{"compound": "orthorhombic Hf4Bi5Sb3", "space_group": "Fmm2", "method": "OFR2", "HfSb2–HfBi2 mixing energy (P4/nmm endmembers as reference) [meV/atom]": 2.660}